Relaxed structures from a DFT study of Cl on C's site at the C core of the basal 30° Shockley partial in SiC (P63mc)

They can include metastable forms and reference structures, such as a clean host or a free molecule. Learned potentials proposed many of the starting structures, and made any amorphous part.

The defect in the dipole's cell (C447ClSi448, charge +1), relaxed in r2SCAN:
896
Lattice="19.1785 -20.1684 -0.681 18.2296 20.1684 0.7312 0 0 12.3107" pbc="T T T"
Si 17.198 0.31 0.038
Si 20.831 -2.202 0.131
C 15.43 -0.34 0.084
C 17.265 -17.958 0.192
Si 20.828 -17.333 0.196
C 20.881 -15.441 0.25
C 20.904 -5.355 0.241
Si 19.117 -4.735 0.229
C 19.062 -2.837 0.157
C 24.437 -2.8 0.183
Si 15.519 -2.244 0.193
Si 26.214 -2.137 0.196
C 15.549 -15.436 0.286
Si 19.109 -14.811 0.26
C 19.139 -12.915 0.291
C 24.495 -12.92 0.314
Si 15.584 -12.293 0.325
Si 20.923 -12.291 0.291
C 15.594 -10.406 0.324
C 20.933 -10.398 0.302
Si 17.373 -9.781 0.302
Si 22.715 -9.763 0.323
C 17.369 -7.887 0.284
C 22.709 -7.861 0.316
Si 15.593 -7.281 0.303
Si 20.924 -7.247 0.283
C 15.58 -5.394 0.276
Si 24.479 -4.697 0.277
C 13.772 -2.914 0.315
C 13.805 -12.905 0.365
C 10.257 -10.391 0.429
C 26.287 -10.401 0.382
Si 12.036 -9.779 0.377
Si 28.069 -9.766 0.448
C 12.034 -7.892 0.36
Si 10.25 -7.289 0.424
Si 26.287 -7.211 0.39
C 10.247 -5.413 0.44
C 26.283 -5.299 0.357
Si 13.806 -4.816 0.351
C 28.068 -7.855 0.475
Si 8.469 -4.78 0.516
Si 29.897 -4.699 0.542
Si 10.223 -2.289 0.504
Si 11.588 0.4 0.508
C 31.673 -5.351 0.596
C 8.475 -2.909 0.574
C 29.94 -2.802 0.602
C 10.161 -0.503 0.608
C 3.22 -2.842 0.669
Si 5 -2.217 0.656
Si 31.754 -2.192 0.689
C 5.075 -0.322 0.747
Si 8.578 0.262 0.736
C 31.879 -0.298 0.837
Si 3.322 0.313 0.775
Si 35.416 0.32 0.839
Si 30.143 0.343 0.91
C 3.417 2.205 0.875
Si 7.018 2.806 0.945
C 8.799 2.143 1.004
C 30.201 2.242 1.025
Si 33.736 2.844 0.962
C 7.073 4.699 0.997
Si 5.289 5.346 0.965
Si 7.106 7.864 1.039
Si 28.481 2.971 1.141
Si 10.686 5.302 1.119
Si 32.015 5.372 1.07
C 10.687 7.213 1.12
C 28.49 4.827 1.163
Si 26.711 5.421 1.24
C 26.708 7.298 1.232
Si 12.47 7.855 1.199
Si 28.487 7.903 1.174
C 12.464 9.753 1.211
Si 24.927 10.401 1.23
C 24.93 12.283 1.227
Si 12.473 12.924 1.246
C 25.001 2.252 1.314
C 12.498 4.696 1.251
C 23.184 4.753 1.32
Si 16.083 5.356 1.323
Si 21.409 5.375 1.339
C 16.053 7.247 1.278
C 21.385 7.266 1.307
Si 17.83 7.88 1.3
Si 23.155 7.899 1.284
C 17.818 9.766 1.291
C 23.15 9.778 1.267
Si 14.248 10.391 1.259
Si 19.598 10.401 1.292
C 14.253 12.29 1.281
C 19.604 12.293 1.301
Si 17.828 12.917 1.309
Si 23.158 12.912 1.273
C 17.852 14.805 1.341
C 23.175 14.795 1.305
Si 16.081 15.439 1.339
Si 21.41 15.434 1.34
Si 25.081 0.353 1.435
C 14.353 2.193 1.416
C 19.714 2.215 1.423
Si 12.54 2.821 1.355
Si 17.931 2.842 1.425
Si 23.229 2.866 1.369
C 17.868 4.726 1.352
C 16.13 17.333 1.401
Si 17.92 17.964 1.419
C 23.349 -0.298 1.524
Si 19.829 0.321 1.534
C 17.997 19.859 1.498
C 18.081 -0.326 1.577
Si 14.501 0.304 1.614
C 19.924 -17.959 1.721
Si 18.161 -17.33 1.74
C 16.409 -2.852 1.732
C 21.737 -2.824 1.693
Si 18.17 -2.217 1.687
Si 23.51 -2.182 1.687
C 12.768 -0.372 1.734
C 18.211 -15.44 1.794
Si 16.443 -14.808 1.824
Si 21.783 -14.812 1.799
C 21.814 -12.913 1.829
Si 18.25 -12.294 1.835
C 18.261 -10.405 1.84
Si 20.041 -9.771 1.838
C 20.035 -7.874 1.824
Si 18.255 -7.261 1.817
C 18.236 -5.37 1.781
C 23.586 -5.335 1.818
Si 16.457 -4.752 1.799
Si 21.79 -4.72 1.774
C 27.209 -2.721 1.814
Si 12.84 -2.265 1.842
C 16.469 -12.914 1.855
Si 12.923 -12.28 1.915
Si 23.601 -12.291 1.85
C 12.928 -10.4 1.908
C 23.609 -10.394 1.868
Si 14.706 -9.784 1.869
Si 25.393 -9.758 1.912
C 14.703 -7.894 1.85
C 25.39 -7.847 1.918
Si 12.921 -7.295 1.894
Si 23.601 -7.231 1.86
C 12.911 -5.417 1.885
Si 27.194 -4.654 1.902
Si 9.363 -9.778 1.978
C 9.361 -7.901 1.967
Si 7.586 -7.277 2.029
Si 28.967 -7.223 2.032
C 28.977 -5.318 2.05
Si 11.131 -4.799 1.972
C 11.114 -2.919 2.007
C 7.593 -5.404 2.058
Si 5.831 -4.749 2.115
Si 7.633 -2.245 2.147
Si 29.054 -2.16 2.143
Si 32.582 -4.722 2.159
C 5.859 -2.858 2.179
C 32.631 -2.826 2.227
Si 2.345 -2.207 2.22
Si 34.43 -2.201 2.267
C 7.704 -0.352 2.273
C 2.415 -0.312 2.295
Si 0.661 0.319 2.317
Si 5.962 0.296 2.314
Si 27.638 0.55 2.346
C 34.517 -0.307 2.366
Si 32.76 0.328 2.402
Si 4.324 2.829 2.435
C 29.275 -0.294 2.454
C 6.096 2.188 2.453
C 32.842 2.219 2.496
C 4.382 4.721 2.489
Si 9.753 2.733 2.613
Si 31.091 2.86 2.566
C 9.786 4.65 2.624
C 31.123 4.749 2.615
Si 7.989 5.315 2.558
C 8.005 7.226 2.583
Si 9.788 7.853 2.65
C 27.621 2.369 2.704
Si 29.369 5.417 2.694
C 29.376 7.294 2.704
C 9.786 9.757 2.676
Si 11.568 10.395 2.741
Si 25.855 2.918 2.823
C 25.828 4.791 2.797
Si 13.399 5.341 2.792
Si 24.056 5.398 2.843
C 13.376 7.235 2.754
C 18.722 7.256 2.846
C 24.043 7.282 2.82
Si 15.156 7.872 2.806
Si 20.496 7.887 2.844
Si 25.817 7.903 2.778
C 15.145 9.76 2.803
C 20.487 9.771 2.829
C 25.814 9.777 2.761
Si 16.927 10.397 2.827
Si 22.263 10.405 2.811
C 11.57 12.301 2.77
C 16.932 12.292 2.842
C 22.268 12.292 2.814
Si 15.153 12.917 2.83
Si 20.496 12.917 2.841
C 11.601 2.121 2.863
C 22.362 2.23 2.927
Si 15.255 2.831 2.946
Si 20.586 2.85 2.949
C 15.195 4.717 2.86
C 20.53 4.737 2.89
Si 18.751 5.365 2.885
C 15.178 14.807 2.862
C 20.516 14.803 2.873
Si 18.748 15.437 2.89
C 18.793 17.33 2.947
C 26.058 -0.247 2.989
Si 22.459 0.336 3.044
C 17.05 2.206 2.97
C 15.443 -0.338 3.13
C 20.713 -0.313 3.091
Si 17.18 0.312 3.093
C 19.062 -2.838 3.238
Si 20.828 -2.201 3.212
C 17.264 -17.957 3.269
Si 20.824 -17.331 3.274
C 20.88 -15.44 3.328
Si 19.107 -14.81 3.338
C 15.577 -5.386 3.35
C 20.904 -5.356 3.32
Si 19.117 -4.735 3.309
C 13.772 -2.884 3.344
C 24.453 -2.788 3.26
Si 15.514 -2.23 3.264
Si 26.241 -2.118 3.279
Si 11.777 0.227 3.287
C 15.55 -15.435 3.363
C 13.805 -12.906 3.442
C 19.138 -12.914 3.369
C 24.496 -12.92 3.391
Si 15.585 -12.294 3.402
Si 20.922 -12.29 3.369
C 15.595 -10.409 3.402
C 20.932 -10.398 3.38
Si 17.372 -9.779 3.38
Si 22.714 -9.763 3.401
C 12.033 -7.905 3.44
C 17.369 -7.885 3.361
C 22.709 -7.862 3.394
Si 15.591 -7.274 3.379
Si 20.924 -7.248 3.362
C 26.286 -5.299 3.433
Si 13.798 -4.778 3.396
Si 24.484 -4.69 3.354
C 10.255 -10.394 3.508
C 26.287 -10.401 3.46
Si 12.036 -9.786 3.456
Si 28.07 -9.765 3.525
Si 10.249 -7.302 3.496
Si 26.287 -7.21 3.467
C 10.247 -5.436 3.507
C 28.068 -7.854 3.552
Si 8.475 -4.792 3.593
Si 29.895 -4.7 3.625
Si 10.234 -2.333 3.607
C 31.673 -5.351 3.674
C 8.474 -2.916 3.658
C 3.21 -2.844 3.746
C 29.936 -2.804 3.693
Si 4.984 -2.218 3.734
Si 31.749 -2.188 3.774
C 5.042 -0.323 3.821
Si 3.302 0.315 3.849
C 31.859 -0.294 3.933
Si 8.568 0.257 3.859
Si 35.418 0.321 3.916
Si 30.103 0.352 4.005
C 3.411 2.206 3.953
Si 7.018 2.805 4.024
Si 33.736 2.844 4.039
Si 5.29 5.346 4.043
C 8.802 2.138 4.085
C 30.204 2.24 4.109
C 7.075 4.698 4.075
Si 32.016 5.372 4.147
Si 7.107 7.864 4.116
C 10.21 -0.514 4.158
Si 28.475 2.927 4.228
C 28.485 4.802 4.245
Si 10.693 5.303 4.189
C 10.69 7.215 4.196
C 12.502 4.688 4.312
Si 26.712 5.414 4.318
C 26.708 7.294 4.31
Si 12.471 7.861 4.276
Si 28.486 7.902 4.252
C 12.464 9.757 4.289
C 23.149 9.777 4.344
Si 14.249 10.393 4.336
Si 24.926 10.4 4.308
C 24.928 12.281 4.306
Si 12.473 12.924 4.324
C 25.001 2.261 4.388
Si 12.541 2.796 4.394
Si 23.23 2.867 4.444
C 17.869 4.727 4.431
C 23.183 4.754 4.397
Si 16.083 5.356 4.398
Si 21.408 5.376 4.417
C 16.054 7.248 4.356
C 21.384 7.266 4.385
Si 17.831 7.88 4.378
Si 23.155 7.898 4.361
C 17.819 9.766 4.368
Si 19.598 10.401 4.37
C 14.254 12.291 4.358
C 19.604 12.293 4.379
Si 17.828 12.917 4.387
Si 23.157 12.91 4.351
C 17.852 14.805 4.419
C 23.171 14.792 4.382
Si 16.081 15.438 4.417
Si 21.406 15.432 4.418
Si 25.12 0.37 4.497
C 14.364 2.189 4.48
C 19.713 2.216 4.503
Si 17.929 2.84 4.499
C 16.13 17.333 4.478
Si 17.919 17.964 4.497
C 23.37 -0.289 4.585
Si 14.554 0.295 4.645
Si 19.818 0.321 4.612
C 17.996 19.859 4.575
C 12.867 -0.382 4.715
C 18.066 -0.322 4.652
C 19.923 -17.959 4.8
Si 18.16 -17.33 4.818
C 16.403 -2.848 4.812
C 21.741 -2.821 4.769
Si 18.162 -2.213 4.764
Si 23.514 -2.174 4.76
C 18.21 -15.44 4.872
Si 16.442 -14.808 4.903
Si 21.782 -14.81 4.876
C 16.469 -12.915 4.934
C 21.814 -12.912 4.906
Si 18.25 -12.293 4.913
Si 23.602 -12.292 4.928
C 18.261 -10.404 4.918
C 23.609 -10.395 4.946
Si 14.709 -9.786 4.946
Si 20.04 -9.771 4.916
C 14.71 -7.9 4.926
C 20.034 -7.874 4.902
Si 18.254 -7.259 4.895
Si 23.601 -7.231 4.936
C 12.934 -5.429 4.949
C 18.233 -5.368 4.858
C 23.588 -5.335 4.892
Si 16.452 -4.746 4.872
Si 21.793 -4.719 4.851
C 27.2 -2.731 4.895
Si 12.881 -2.278 4.881
Si 12.924 -12.281 4.992
C 12.93 -10.403 4.986
Si 25.393 -9.757 4.989
C 9.361 -7.902 5.046
C 25.39 -7.846 4.996
Si 12.933 -7.299 4.964
Si 11.155 -4.849 5.025
Si 27.192 -4.658 4.98
C 11.174 -3.018 5.029
Si 9.363 -9.778 5.057
Si 7.586 -7.278 5.107
Si 28.966 -7.224 5.11
C 7.591 -5.404 5.135
C 28.975 -5.322 5.128
Si 5.826 -4.753 5.191
Si 32.583 -4.723 5.236
Si 7.601 -2.246 5.215
Si 29.025 -2.148 5.222
C 5.841 -2.867 5.253
C 32.636 -2.829 5.303
Si 2.343 -2.207 5.3
Si 34.432 -2.202 5.344
C 7.609 -0.354 5.325
C 2.412 -0.312 5.378
C 34.524 -0.307 5.441
Si 0.658 0.318 5.398
Si 5.914 0.302 5.383
C 29.163 -0.263 5.515
Si 32.772 0.33 5.471
C 6.088 2.19 5.528
Si 4.319 2.833 5.512
C 32.846 2.22 5.573
Si 31.095 2.862 5.64
C 4.38 4.723 5.566
Si 7.993 5.315 5.634
Si 9.782 2.742 5.674
C 9.793 4.656 5.696
C 31.125 4.751 5.692
C 8.005 7.226 5.66
Si 9.789 7.856 5.725
C 27.592 2.373 5.778
Si 29.371 5.419 5.764
C 13.375 7.237 5.828
C 29.376 7.295 5.779
C 9.786 9.758 5.753
C 25.814 9.777 5.839
Si 11.569 10.395 5.82
C 11.57 12.3 5.848
C 10.247 -0.522 5.908
C 11.641 2.157 5.918
Si 25.84 2.929 5.899
C 15.192 4.718 5.936
C 25.822 4.798 5.877
Si 13.397 5.343 5.859
Si 24.053 5.401 5.921
C 18.722 7.256 5.924
C 24.041 7.284 5.898
Si 15.155 7.872 5.882
Si 20.496 7.887 5.922
Si 25.817 7.903 5.855
C 15.145 9.761 5.881
C 20.486 9.771 5.908
Si 16.927 10.397 5.905
Si 22.263 10.404 5.889
C 16.932 12.291 5.92
C 22.268 12.292 5.893
Si 15.154 12.916 5.908
Si 20.495 12.917 5.92
C 15.179 14.806 5.94
C 25.952 -0.285 6.045
C 17.044 2.207 6.048
C 22.365 2.23 6.005
Si 15.248 2.833 6.011
Si 20.588 2.85 6.026
C 20.531 4.736 5.968
Si 18.751 5.365 5.962
C 20.515 14.802 5.952
Si 18.747 15.437 5.968
C 18.791 17.33 6.027
Si 11.879 0.265 6.118
Si 22.47 0.336 6.112
Si 27.593 0.554 6.141
C 15.422 -0.33 6.226
C 20.72 -0.313 6.163
Si 17.168 0.314 6.171
C 17.264 -17.957 6.349
C 19.062 -2.837 6.314
C 24.437 -2.8 6.339
Si 15.508 -2.223 6.343
Si 20.83 -2.201 6.288
Si 20.824 -17.331 6.352
C 15.549 -15.435 6.442
C 20.88 -15.44 6.405
Si 19.108 -14.81 6.416
C 19.138 -12.914 6.447
Si 20.923 -12.29 6.447
C 17.368 -7.884 6.44
Si 20.924 -7.247 6.439
C 15.574 -5.383 6.426
C 20.904 -5.355 6.397
Si 19.117 -4.734 6.383
Si 24.479 -4.697 6.432
C 13.764 -2.872 6.43
Si 26.214 -2.137 6.351
C 13.804 -12.906 6.522
C 24.498 -12.923 6.468
Si 15.584 -12.294 6.481
Si 26.284 -12.302 6.512
C 15.594 -10.409 6.481
C 20.932 -10.398 6.458
C 26.287 -10.4 6.537
Si 12.036 -9.784 6.532
Si 17.372 -9.778 6.458
Si 22.715 -9.763 6.478
C 12.034 -7.902 6.513
C 22.709 -7.861 6.472
Si 15.59 -7.272 6.454
Si 26.287 -7.211 6.546
C 26.284 -5.299 6.512
Si 13.795 -4.771 6.463
Si 10.256 -2.33 6.5
C 10.256 -10.394 6.586
Si 28.07 -9.766 6.603
C 28.068 -7.855 6.63
Si 10.25 -7.297 6.574
C 10.25 -5.429 6.579
Si 8.479 -4.783 6.661
Si 29.897 -4.699 6.698
C 8.49 -2.902 6.707
C 31.674 -5.351 6.751
C 3.212 -2.845 6.825
C 29.941 -2.802 6.758
Si 4.987 -2.218 6.813
Si 31.754 -2.192 6.845
Si 8.656 0.238 6.789
C 5.042 -0.324 6.906
Si 3.303 0.314 6.934
C 31.879 -0.298 6.992
Si 35.415 0.32 6.996
C 3.413 2.206 7.031
Si 30.143 0.343 7.065
C 8.836 2.124 7.14
Si 7.031 2.79 7.092
Si 33.735 2.844 7.118
C 7.082 4.69 7.149
Si 5.293 5.341 7.119
C 30.201 2.242 7.181
Si 32.015 5.372 7.226
Si 28.481 2.971 7.297
C 28.49 4.827 7.319
Si 10.688 5.314 7.265
C 10.687 7.22 7.273
Si 28.487 7.901 7.33
Si 12.532 2.841 7.443
C 12.499 4.712 7.387
Si 26.71 5.42 7.396
C 16.052 7.247 7.434
C 26.707 7.297 7.388
Si 12.471 7.857 7.354
Si 23.155 7.898 7.44
C 12.465 9.754 7.368
C 17.818 9.766 7.446
C 23.149 9.777 7.423
Si 14.249 10.392 7.414
Si 19.598 10.401 7.448
Si 24.926 10.4 7.386
C 14.254 12.291 7.436
C 24.928 12.282 7.384
Si 12.473 12.924 7.402
Si 23.157 12.91 7.429
C 25.001 2.252 7.47
Si 23.229 2.866 7.525
C 17.867 4.727 7.509
C 23.184 4.753 7.476
Si 16.08 5.356 7.473
Si 21.408 5.375 7.495
C 21.384 7.265 7.463
Si 17.83 7.879 7.456
C 19.603 12.293 7.458
Si 17.828 12.916 7.465
C 17.852 14.804 7.497
C 23.172 14.792 7.462
Si 16.08 15.438 7.495
Si 21.407 15.432 7.496
Si 25.081 0.353 7.591
C 14.345 2.206 7.559
C 19.712 2.215 7.579
Si 17.929 2.842 7.572
C 16.129 17.333 7.557
Si 17.918 17.964 7.576
C 18.074 -0.327 7.719
C 23.35 -0.298 7.68
Si 14.482 0.321 7.711
Si 19.825 0.321 7.685
C 17.993 19.859 7.656
C 21.738 -2.824 7.849
Si 18.165 -2.217 7.839
Si 23.51 -2.182 7.843
C 12.738 -0.35 7.758
C 19.924 -17.959 7.878
Si 18.161 -17.33 7.896
C 18.211 -15.44 7.949
C 18.234 -5.368 7.935
Si 16.454 -4.75 7.944
Si 21.79 -4.72 7.929
C 16.401 -2.85 7.889
Si 12.831 -2.251 7.938
Si 16.443 -14.808 7.98
Si 21.785 -14.813 7.953
C 16.469 -12.914 8.011
C 21.815 -12.914 7.984
Si 18.251 -12.293 7.99
Si 23.603 -12.293 8.005
C 18.261 -10.404 7.996
C 23.609 -10.395 8.023
Si 14.706 -9.782 8.023
Si 20.04 -9.771 7.994
C 14.702 -7.891 8.003
C 20.034 -7.873 7.98
Si 12.92 -7.289 8.036
Si 18.254 -7.26 7.971
Si 23.601 -7.231 8.015
C 12.909 -5.407 8.016
C 23.586 -5.335 7.973
C 27.209 -2.721 7.97
Si 12.923 -12.279 8.071
C 12.928 -10.399 8.065
Si 9.363 -9.776 8.134
Si 25.393 -9.758 8.067
C 9.363 -7.898 8.124
C 25.39 -7.847 8.074
Si 11.13 -4.789 8.088
Si 27.194 -4.654 8.057
C 11.11 -2.902 8.075
Si 7.588 -7.273 8.183
Si 28.967 -7.223 8.187
C 7.597 -5.397 8.208
C 28.977 -5.318 8.205
Si 5.834 -4.747 8.266
Si 32.581 -4.722 8.315
C 5.867 -2.857 8.325
Si 7.645 -2.239 8.282
Si 29.054 -2.16 8.298
C 32.631 -2.826 8.383
Si 2.345 -2.207 8.378
Si 34.429 -2.201 8.423
C 7.736 -0.351 8.356
Si 5.983 0.292 8.433
C 2.413 -0.312 8.457
C 34.516 -0.307 8.523
Si 0.66 0.319 8.476
Si 27.639 0.551 8.503
C 29.275 -0.294 8.61
Si 32.76 0.328 8.558
C 6.108 2.183 8.6
Si 4.331 2.825 8.586
C 4.386 4.718 8.643
C 32.842 2.218 8.652
Si 9.734 2.778 8.746
Si 31.091 2.86 8.722
Si 7.983 5.326 8.711
C 8.001 7.232 8.738
Si 11.488 0.408 8.849
C 9.776 4.675 8.771
C 31.123 4.749 8.771
Si 9.788 7.853 8.805
C 9.786 9.757 8.833
C 27.621 2.369 8.86
Si 13.39 5.329 8.945
Si 29.369 5.417 8.85
C 13.373 7.227 8.912
C 29.376 7.295 8.86
Si 25.818 7.904 8.933
C 25.815 9.778 8.917
Si 11.569 10.394 8.898
C 11.57 12.3 8.925
C 11.586 2.225 8.955
Si 25.855 2.918 8.979
C 15.19 4.716 9.017
C 20.529 4.736 9.046
C 25.828 4.791 8.953
Si 18.75 5.364 9.04
Si 24.057 5.398 8.999
C 18.722 7.256 9.002
C 24.043 7.283 8.976
Si 15.153 7.868 8.961
Si 20.496 7.887 9
C 15.143 9.758 8.959
C 20.486 9.771 8.985
Si 16.926 10.396 8.983
Si 22.263 10.405 8.967
C 16.931 12.29 8.998
C 22.268 12.292 8.971
Si 15.153 12.916 8.985
Si 20.495 12.917 8.998
C 15.178 14.807 9.018
C 20.516 14.802 9.03
Si 18.748 15.437 9.046
C 26.058 -0.247 9.144
C 17.041 2.203 9.123
C 22.361 2.23 9.083
Si 15.248 2.839 9.079
Si 20.585 2.85 9.103
C 18.793 17.33 9.105
C 20.71 -0.313 9.244
Si 17.192 0.311 9.227
Si 22.458 0.335 9.199
C 15.42 -0.343 9.27
C 17.265 -17.957 9.425
Si 20.829 -17.333 9.428
C 19.06 -2.838 9.392
C 24.453 -2.788 9.415
Si 15.512 -2.244 9.418
Si 20.828 -2.202 9.366
Si 26.242 -2.118 9.435
C 15.55 -15.435 9.518
C 20.882 -15.442 9.482
Si 19.109 -14.811 9.493
C 19.139 -12.915 9.524
C 24.496 -12.921 9.547
Si 20.923 -12.291 9.524
C 20.933 -10.399 9.535
Si 17.372 -9.779 9.535
C 17.367 -7.884 9.517
C 22.708 -7.862 9.549
Si 15.59 -7.277 9.531
Si 20.923 -7.248 9.517
C 15.576 -5.387 9.502
C 20.902 -5.355 9.476
Si 13.801 -4.804 9.516
Si 19.115 -4.735 9.462
Si 24.485 -4.69 9.509
C 13.75 -2.886 9.484
C 13.805 -12.905 9.598
Si 15.584 -12.292 9.558
Si 26.283 -12.302 9.591
C 15.593 -10.405 9.558
C 26.286 -10.4 9.616
Si 12.036 -9.778 9.61
Si 22.714 -9.764 9.555
C 12.034 -7.89 9.592
Si 10.251 -7.286 9.647
Si 26.287 -7.211 9.622
C 10.249 -5.409 9.649
C 26.286 -5.299 9.588
Si 10.241 -2.282 9.641
C 10.233 -0.476 9.586
C 10.257 -10.389 9.664
Si 28.07 -9.766 9.681
C 28.068 -7.855 9.707
Si 8.474 -4.774 9.742
C 31.673 -5.351 9.829
Si 29.895 -4.7 9.78
C 8.49 -2.899 9.798
C 29.936 -2.804 9.848
C 3.221 -2.842 9.9
Si 5.002 -2.217 9.885
Si 31.748 -2.188 9.93
C 5.075 -0.323 9.964
Si 3.322 0.313 10.001
Si 8.632 0.263 9.959
C 31.858 -0.294 10.089
Si 35.418 0.32 10.072
C 3.419 2.204 10.106
Si 30.102 0.351 10.16
C 8.818 2.147 10.229
Si 7.025 2.802 10.175
Si 33.736 2.844 10.194
C 7.076 4.698 10.228
Si 5.291 5.345 10.198
C 30.204 2.24 10.265
Si 10.686 5.298 10.348
Si 32.017 5.372 10.303
Si 28.475 2.928 10.384
C 28.485 4.803 10.4
C 10.69 7.21 10.353
Si 12.469 7.855 10.433
Si 28.487 7.905 10.407
C 12.464 9.753 10.445
C 25.001 2.261 10.543
C 12.495 4.657 10.476
Si 26.713 5.416 10.474
C 16.053 7.245 10.512
C 21.385 7.266 10.54
C 26.709 7.295 10.465
Si 17.83 7.879 10.534
Si 23.155 7.899 10.516
C 17.818 9.765 10.524
C 23.15 9.778 10.5
Si 14.248 10.391 10.492
Si 19.597 10.401 10.526
Si 24.927 10.402 10.463
C 14.253 12.29 10.514
C 19.603 12.293 10.535
C 24.93 12.285 10.461
Si 12.473 12.923 10.479
Si 17.828 12.916 10.542
Si 23.159 12.913 10.506
C 23.176 14.796 10.537
C 14.361 2.181 10.644
Si 12.51 2.759 10.56
Si 23.23 2.867 10.599
C 17.866 4.725 10.586
C 23.183 4.754 10.553
Si 16.081 5.354 10.554
Si 21.409 5.376 10.572
C 17.852 14.804 10.575
Si 16.081 15.438 10.572
Si 21.41 15.434 10.573
C 16.131 17.333 10.634
C 23.37 -0.289 10.74
Si 25.12 0.37 10.651
C 19.709 2.214 10.658
Si 17.927 2.84 10.654
Si 17.92 17.964 10.653
C 17.997 19.859 10.733
C 18.059 -0.324 10.804
Si 19.819 0.32 10.765
Si 14.787 0.384 10.813
C 21.741 -2.821 10.923
Si 18.164 -2.217 10.918
Si 23.515 -2.175 10.915
Cl 12.79 -0.418 10.945
C 19.927 -17.96 10.954
Si 18.162 -17.331 10.973
C 18.211 -15.44 11.027
Si 21.783 -14.812 11.031
C 18.231 -5.369 11.014
C 23.587 -5.335 11.047
Si 16.45 -4.756 11.028
Si 21.792 -4.719 11.006
C 16.396 -2.853 10.966
Si 16.443 -14.808 11.058
C 16.469 -12.914 11.088
C 21.814 -12.913 11.062
Si 12.924 -12.278 11.147
Si 18.251 -12.294 11.068
Si 23.602 -12.291 11.084
C 12.928 -10.398 11.141
C 18.261 -10.405 11.073
C 23.609 -10.394 11.101
Si 14.705 -9.781 11.101
Si 20.041 -9.772 11.071
Si 25.393 -9.758 11.145
C 14.701 -7.888 11.082
C 20.034 -7.874 11.057
Si 12.922 -7.284 11.12
Si 18.254 -7.261 11.05
Si 23.601 -7.231 11.091
C 12.913 -5.381 11.108
Si 27.192 -4.658 11.136
Si 12.868 -2.666 11.078
C 27.2 -2.732 11.051
Si 9.365 -9.771 11.211
C 9.366 -7.889 11.2
C 25.39 -7.846 11.151
Si 11.098 -4.82 11.19
C 11.091 -2.931 11.204
Si 7.588 -7.272 11.261
Si 28.966 -7.225 11.265
C 7.597 -5.398 11.287
C 28.975 -5.322 11.284
Si 5.833 -4.746 11.345
Si 32.583 -4.724 11.391
C 5.863 -2.858 11.406
Si 7.635 -2.236 11.37
Si 29.025 -2.148 11.377
C 32.636 -2.829 11.458
Si 2.352 -2.207 11.453
Si 34.432 -2.201 11.499
C 2.428 -0.312 11.53
C 7.687 -0.346 11.466
Si 5.962 0.298 11.523
C 34.524 -0.307 11.597
Si 0.668 0.318 11.552
Si 32.772 0.33 11.627
C 29.162 -0.263 11.67
C 6.098 2.19 11.681
C 32.846 2.22 11.729
Si 4.326 2.829 11.665
C 4.382 4.721 11.721
Si 9.746 2.742 11.843
Si 31.095 2.862 11.796
C 31.125 4.751 11.847
Si 7.987 5.317 11.791
C 8.004 7.226 11.816
C 27.592 2.373 11.933
C 9.786 4.653 11.856
Si 29.371 5.42 11.919
C 29.377 7.297 11.934
Si 9.789 7.851 11.883
C 9.786 9.755 11.909
C 25.822 4.798 12.032
Si 13.389 5.325 12.023
C 13.372 7.224 11.985
Si 15.153 7.867 12.038
Si 25.818 7.905 12.01
C 15.143 9.757 12.037
C 25.816 9.781 11.993
Si 11.568 10.394 11.975
Si 22.263 10.405 12.044
C 11.57 12.299 12.003
C 22.269 12.293 12.048
C 11.614 2.147 12.126
Si 25.84 2.929 12.054
C 15.19 4.715 12.094
C 20.531 4.736 12.122
Si 18.752 5.364 12.118
Si 24.053 5.402 12.076
C 18.723 7.255 12.079
C 24.042 7.286 12.053
Si 20.496 7.887 12.077
C 20.487 9.771 12.063
Si 16.926 10.395 12.06
C 16.931 12.29 12.076
Si 15.153 12.916 12.063
Si 20.496 12.918 12.074
C 15.179 14.806 12.095
C 20.518 14.804 12.107
Si 18.75 15.438 12.123
C 25.951 -0.285 12.2
C 17.042 2.203 12.206
C 22.365 2.23 12.16
Si 15.248 2.842 12.196
Si 20.588 2.85 12.181
C 18.796 17.331 12.181
C 20.718 -0.313 12.318
Si 22.47 0.336 12.267
Si 27.593 0.554 12.295
